compound; case; functional; fluorine–titanium bond length [Å]; F–Si(surf) bond length [Å]; height z (z = 0 at the top heavy atom of the adsorbate-free surface) [Å]
(111)-oriented CoSi₂ with a bare surface ending in the atomic planes Si, Co, Si; "F atom (bonded to Ti, and to Si of the surface; one of 2 alike) of intact adsorbed TiF4, coverage 0.91 per nm²"; r2SCAN+rVV10; 2.04; 1.75; 1.7